## W3Co [Pm-3n]
HSE06 hybrid DFT results
DOS within ~0.4 eV of EF: 0.487 states/eV per atom
spin polarization ratio near the Fermi energy: -7.68 %
max. Γ phonon freq. (computed cell): 255.8 cm^-1
maximum local spin moment: 2.170 Bohr magnetons